{"compound": "CaGaO", "space_group": "P4/nmm, tetragonal", "method": "DFT (LDA)", "remark": "doubtful: it includes the strain energy of another functional's geometry", "formation energy per atom [eV atom⁻¹]": -1.9}
{"compound": "marcasite-type RuAs₂", "method": "vdW-DF-cx", "computed lowest direct band-gap energy E_dir [eV]": 0.812}
{"compound": "ordered GaSb₀.₂₅P₀.₇₅", "space_group": "P4̄3m, cubic", "method": "DFT (LDA)", "computed E_gap [eV]": 0.3}
{"compound": "Na₂Te", "space_group": "Fm3̄m, cubic", "system": "uniaxial strain ε = -2% along [001]", "method": "DFT-PBEsol", "density [g/cc]": 3.047, "⟨d_NN⟩ [Å]": 3.132, "minimum first-shell coordination distance d_min of Te [Å]": 3.132, "longest Te–neighbour distance in the first coordination sphere [Å]": 3.132, "avg. transverse strain ε_T [%]": 0.561, "lab value": "unstrained Na2Te (Fm-3m): density 2.9 g/cm³"}